Compound, Space group, Case, Method, Remark, Result
NiMoP2, P6_3/mmc, "neutral Ni self-interstitial (Ni_i), 32-atom cell", PBEsol, -, largest host-atom relaxation distance 0.224 Å
YScPt2Bi2, P-4m2, "Sb incorporated on the Bi sublattice (Sb_Bi) (site 2 of 2), 1 in 8", PBE, doubtful: it includes the strain energy of another functional's geometry, substitution energy -0.69 eV
Ta2NbGe4Si2, C222, "(001) face, 6.7 Å film", r2SCAN, -, surface energy 1.97 J m-2
Mg3ZnS4, P-43m, -, PBEsol, -, cell volume per atom 21.7 A^3/atom